formula, space group, system, functional, remark, result
wolframite-type MgMoO4, -, "substitutional silicon on the oxygen site (next to 1 Mg and 2 Mo), 1 in 16", HSE06, doubtful: two programs disagree under PBEsol, largest on-site spin moment 0.555 μ_B
tetragonal sodium beryllium phosphide (NaBeP), "P4/nmm, #129", "(100) face, 7.5 Å film", r2SCAN, -, valence band maximum below the vacuum level 3.76 eV